DFT results

W3MoTe2Se6 (P-6m2) by r2SCAN+rVV10 (remark: without LO-TO splitting) → top optical phonon 349 cm-1